Formula & Space group & Method & Energy separation ΔE to the next valence band [eV] \\
\hline
Rb3DyV2O8 & P-3m1, #164 & r2SCAN meta-GGA & 0.00 \\
K4CdPd3O8 & C2/m & r2SCAN meta-GGA & 0.29 \\
K5ScO4 & Pmmn, #59 & r2SCAN meta-GGA & 0.00 \\
C13H16O4 & P-1, #2 & r2SCAN+rVV10 & 0.22 \\
Tb-AV-22 (K3TbSi3O8(OH)2) & - & r2SCAN meta-GGA & 0.00 \\
C18H18GeSn & P-1, #2 & r2SCAN+rVV10 & 0.00 \\
K2Sn2Ge2O7 & P-3m1, #164 & r2SCAN meta-GGA & 1.29 \\
CsScBr4 & C2/c, #15 & r2SCAN+rVV10 & 0.00 \\
C28H24N6NiO4S4 & P-1, #2 & r2SCAN+rVV10 & 0.82 \\
BaNiN3 & C2/m, #12 & r2SCAN meta-GGA & 0.23 \\
Ca2AlGeAs & P21/m, #11 & r2SCAN meta-GGA & 0.16 \\
scheelite-type NaTmMo2O8 & I-4, #82 & r2SCAN meta-GGA & 0.00 \\
CuPt-ordered InAs0.5P0.5 & R3m, #160 & r2SCAN+rVV10 & 0.00 \\
Rb3KSb2O5 & Cm, #8 & r2SCAN meta-GGA & 0.28 \\
ZnTeO4 & Pnc2 & r2SCAN meta-GGA & 0.46 \\
NaLi3ZnTeO6 & C2, #5 & r2SCAN meta-GGA & 0.01 \\
C11H10Br2O3 & P21, #4 & r2SCAN+rVV10 & 0.02 \\
LiSiF5 & C2/c, #15 & r2SCAN meta-GGA & 0.00 \\
Mg(NH3)2I2 & C2/m, #12 & r2SCAN+rVV10 & 0.14 \\
HfRuIrAl & F-43m, #216 & r2SCAN meta-GGA & 0.00 \\
Rb2BaO2 & P21/c, #14 & r2SCAN+rVV10 & 0.00 \\
K3YU2O9 & P-3m1, #164 & r2SCAN meta-GGA & 0.03 \\
C16H40As2N2Se6 & P-1, #2 & r2SCAN+rVV10 & 0.09 \\
C6H15BrN2O4 & P21, #4 & r2SCAN+rVV10 & 0.03 \\
C24H26Cl2N4O12 & P2/c & r2SCAN+rVV10 & 0.00 \\
SmOI & P4/nmm, #129 & r2SCAN+rVV10 & 0.00 \\
TlErCr2O8 & P-3m1, #164 & r2SCAN meta-GGA & 0.03 \\
ErCuS2 & Pnma & r2SCAN meta-GGA & 0.02 \\
CaBe2N2 & I4/mcm, #140 & r2SCAN meta-GGA & 0.24 \\
La2(SO4)3 & R-3c, #167 & r2SCAN meta-GGA & 0.00 \\
C15H13N3O5 & P-1, #2 & r2SCAN+rVV10 & 0.00 \\
ordered Mg0.5Hg0.5Se & Pna21, #33 & r2SCAN+rVV10 & 0.00 \\